1. Nb5As2P3 in P-6m2, hexagonal: DFT-HSE06 heat of formation -1.05 eV per atom
2. Bi2CrInO6 in R3, rhombohedral: DFT-PBEsol heat of formation -1.50 eV per atom
3. wurtzite GaAs in P63mc: N12 heat of formation -0.33 eV per atom; vs experimental value: GaAs (F-43m): formation enthalpy = -17 kcal/mol (298 K)
4. Cu4Zn2SiGeSe5S3 in P1, triclinic: DFT-HSE06 heat of formation -0.57 eV per atom